Calculated properties

BeIn2S4 (P21/m) by r2SCAN+rVV10 -> enthalpy of formation -0.86 eV/atom
RbMgCl3 (P63/mmc) by r2SCAN+rVV10 -> enthalpy of formation -2.30 eV/atom
RbGaF4 (rubidium gallium fluoride) (Pmmn, no. 59) by DFT-r2SCAN -> enthalpy of formation -3.02 eV/atom
PrPt3P (praseodymium platinum phosphide) (P4/nmm, no. 129), (201)-oriented surface by RPBE -> Ead of H using RPBE -0.22 eV, RPBE adsorption energy of CH3 0.45 eV, RPBE adsorption energy of H relative to that of CH3 -0.67 eV